Q: What does PBEsol give for neutral hydrogen at an interstitial site in Ta2N (P-31m, #162) (tantalum-rich, 27 atoms/cell)?
A: The E_f is 0.08 eV.

Task: estimate the LDA result for a neutral germanium-on-silicon antisite defect (next to 3 C and 1 Ge) in Si3CGe2 (P3m1, #156) (24-atom supercell, referenced to the pure elements).
Answer: E_f 0.04 eV

Task: estimate the PBE+D3(BJ) result for an indium-on-titanium substitution in SnTiS4 (P-3m1, #164) (1 out of 4) (remark: doubtful).
Answer: total spin moment per cell 0.120 μ_B and maximum atom-resolved spin moment 0.012 μ_B

Q: What does PBEsol give for the CdMnTe2 (11-20) surface (P3m1, #156) (4.5 Å thick) (remark: not the ground state)?
A: The net spin moment is 1.25 μ_B/atom.

Q: What does LDA give for a neutral sulfur-on-molybdenum antisite defect in TiMoS2Se2 (P-6m2, #187) (24-site supercell)?
A: The density of states within about 0.4 eV of the Fermi energy is 0.494 states/eV per atom.

Task: estimate the HSE06 result for the (010) surface of Si2GeN4 (P21/m) (7.4 Å film).
Answer: calculated bandgap 2.30 eV

Q: What does PBE give for the (001) surface of rock-salt HfN (Fm-3m) (9.0 Å film)?
A: The vacuum work function is 2.11 eV.
Experimentally, HfN (Fm-3m) has a work function of 3.7 eV.

Q: What does PBE+D3 give for the GaP (110) surface (5.8 Å thick) (remark: doubtful: it includes the strain energy of another functional's geometry)?
A: The surface energy is 1.02 J/m2.
Measurements on it find a surface energy of 1.9 J/m² (zinc-blende, (110) face).